La₄BiAs₂Se (space group P2/m), W_Bi, 1 in 4 | HSE (remark: doubtful: it includes the strain energy of another functional's geometry) | substitution energy 6.88 eV
LaZnAl2Si (space group I4mm) | WC | electronic density of states near the Fermi level (within about 0.4 eV) 0.451 states/eV per atom
YIrSn (space group Pnma), (001) surface, 4.0 Å film | HSE12s | electronic density of states near the Fermi level (within about 0.2 eV) 0.266 states/eV per atom
Hf₂PtS₃Se₃, isolated sheet | LDA (remark: doubtful) | E_vac − E_CBM 5.11 eV
EuCdPb (space group P6₃mc), (112̄0) surface, 10.0 Å film | GGA-PBEsol | spin polarisation near the Fermi level 89.67 % | highest spin moment of any atom 6.910 μ_B
Lu₈O₈H₇F (space group R3m) | HSE | calculated band gap 4.32 eV
Ag3NO3Se (space group R3c) | HSE | calculated max. energy gap near E_F 1.855 eV | calculated highest occupied to lowest unoccupied eigenvalue gap 1.855 eV
Sr₃STeSe (space group P2/m) | r²SCAN | volume per atom 32.1 Å³ per atom
Sn₂Si₅C₄Ge₃ (space group Cm) | GGA-PBEsol | incompressibility 120 GPa
TiIr2 (space group Cmmm), (100) surface, 3.8 Å film | PET-MAD-S 1.6 (machine-learned potential) | surface energy per unit area 2.96 J m-2
body-centered tetragonal indium, Li_In, 1 in 32 | vdW-DF-C09 | electronic density of states near the Fermi level (within about 0.4 eV) 0.421 states/eV per atom
FrMnF3 (space group Pm-3m), neutral Mn vacancy, 30-atom cell, from the pure elements | GGA-PBEsol (remark: doubtful) | defect formation enthalpy ΔH_f 0.42 eV
YCu3Ga2 (space group P63/mmc), Ge substituting for Ga, 1 in 12 | r2SCAN+D3(BJ)-ATM | electronic density of states near the Fermi level (within about 0.4 eV) 0.390 states/eV per atom
Co₂PtSi₂ (space group P4/mbm), (100) surface, 13.2 Å film | LDA | calculated band gap 0.00 eV
Li2RaGeTeSe3 (space group Cm) | MS0 | hole effective mass (harmonic mean over directions) 0.820 m₀
Ga3NAsSb (space group Imm2), (010) surface, 7.8 Å film | r2SCAN+SOC | vacuum work function 3.94 eV
CaPb₂SnTe₄ (space group P4/mmm) | DD-r2SCANH | calculated band gap 1.14 eV
A15 V₃Al | OFR2 | electronic density of states near the Fermi level (within about 0.4 eV) 1.384 states/eV per atom | spin polarisation near the Fermi level -6.90 % | highest spin moment of any atom 0.354 μ_B
HfSiO₄ (hafnium silicate) (space group I4₁/amd), Mg_Si, 1 in 6 | HSE | calculated max. energy gap near E_F 5.757 eV | calculated highest occupied to lowest unoccupied eigenvalue gap 0.394 eV | net spin magnetic moment per cell 2 μ_B | highest spin moment of any atom 0.357 μ_B [experimental value: undoped HfSiO4 (amorphous): band gap 6.0 eV]
K2NbCl2Br4 (space group C2/m), (001) surface, 17.7 Å film | PET-OMAD-S (machine-learned potential) | surface energy per unit area 0.07 J m-2
MoSi2-type Ti₂Pd, Be_Pd, 1 in 9 | r²SCAN | unit cell dimension a 3.072 Å | c 10.06 Å | average nearest-neighbor distance at the 8-coordinate dopant site 2.699 Å | relative change in volume per atom -0.669 %
Cu3AsTe4 (space group Pmn21) | HSE (remark: doubtful: it includes the strain energy of another functional's geometry) | formation energy from the elements -0.11 eV/atom
In3Ga4P6As (space group Cm), neutral In vacancy (site 3 of 3), 28-atom cell | GGA-PBEsol (remark: doubtful: the moment doesn't fit the electron count, so bands are partly filled on this k-mesh) | net spin magnetic moment per cell 0.658 μ_B | highest spin moment of any atom 0.158 μ_B
MoCoNi₂Si₅ (space group I4̄m2), Ni_Co⁰, 45-atom cell | r²SCAN | mean outward displacement of first-shell atoms from the defect site 0.026 Å | maximum displacement of a host atom from its unrelaxed position 0.031 Å
HfTiSnS6 (space group Cm), sheet, 2 layers | rVV10 | average electron effective mass 0.61 m₀
H₂V₂O₅ (space group C2/m), (100) surface, 17.9 Å film | r²SCAN | surface energy per unit area 0.48 J m-2
TiNbCo6 (space group Fm-3m) | r²SCAN | electronic density of states near the Fermi level (within about 0.4 eV) 0.968 states/eV per atom
AlSb (space group P42/mnm), (101) surface, 11.3 Å film | GGA-PBEsol | E_vac − E_CBM 4.13 eV [experimental value: AlSb (zincblende, F-43m): electron affinity 3.65 eV]
HfZr4Se7Te3 (space group P3m1), neutral Zr vacancy (site 4 of 4), 45-atom cell, from the pure elements | HSE06+D3(BJ) (remark: doubtful: it includes the strain energy of another functional's geometry) | defect formation enthalpy ΔH_f 9.08 eV
ScTiRh (space group P4/nmm) | GGA-PBEsol | electronic density of states near the Fermi level (within about 0.4 eV) 1.011 states/eV per atom
ordered Sc₀.₆₂₅Al₀.₃₇₅N (space group P2/m), C_N (site 2 of 4), 1 in 16 | r²SCAN | substitution energy 4.30 eV
Po₄S₅O₃ (space group P4̄3m) | r²SCAN | calculated density 7.070 g/cc | mean nearest-neighbor separation 2.685 Å | unit cell dimension a 6.259 Å | mean bond length at the O site for 4-fold coordination 2.686 Å | mean bond length at the S site for 4-fold coordination 2.726 Å